[GGA-PBE] YHF [F4̄3m], in the unit cell of ScHF (remark: without LO-TO splitting): highest phonon wavenumber at q = 0 (without LO–TO splitting) = 1154 cm⁻¹
[MACE-MPA-0+D3(BJ) (machine-learned potential)] ScN [P6₃mc], in the unit cell of InN: elastic constant C44 = 43.23 GPa, Poisson's ratio (Hill) = 0.270, v_L (polycrystal) = 6.322 km/s, polycrystalline transverse sound velocity = 3.547 km/s, Debye temperature derived from elastic moduli = 468.2 K; vs expt.: unstrained ScN (Fm-3m): Debye temperature = 721 K
[r²SCAN] FeCoB₂ [I4̄m2]: density of states within about 0.2 eV of the Fermi energy = 0.313 states/eV per atom, spin polarisation in the vicinity of the Fermi level = -42.77 %, largest local spin magnetic moment μ_spin = 1.852 Bohr magnetons
[GGA-PBEsol] Li3PO4 [Pmn21], on the lattice of Li3VO4: calculated E_g = 5.45 eV; vs expt.: unstrained Li3PO4 (γ, Pnma): band gap = 8.0 eV (single crystal)
[GGA-PBEsol] CaF2-type NiSi₂, uniaxial [110] strain of -2.25%: density of states within about 0.2 eV of the Fermi energy = 0.298 states/eV per atom, ⟨v_F⟩ = 6.386 10⁵ m/s, E_strained − E_unstrained = 3.263 meV/atom, stress along the uniaxial loading direction (positive for tension) = -3.614 GPa
[GGA-PBEsol] rock-salt ZrN [Fm-3m], +3% biaxial strain in the (001) plane, other dimensions held: calculated E_g = 0.00 eV; vs expt.: unstrained ZrN (NaCl type, Fm-3m): band gap = 0 eV (a metal, no gap)
[GGA-PBEsol] marcasite-type RuAs₂ (remark: without LO-TO splitting): highest phonon wavenumber at q = 0 (without LO–TO splitting) = 306 cm⁻¹
[GGA-PBEsol] MnFe3 [Cmmm] (remark: doubtful): lowest zone-center optical phonon frequency (negative if imaginary) = 123.7 cm⁻¹